DFT results

Ag₄CuAuNb₂Te₈ (space group I-4m2, #119), at 4.5 GPa | HSE06 | lattice constant a: 8.662 Å | lattice constant c: 11.83 Å | density: 7.105 g/cm³ | mean distance to the nearest neighbour: 2.621 Å | shortest distance from Cu to its first shell of neighbours: 2.521 Å | longest distance from Cu to its first shell of neighbours: 2.521 Å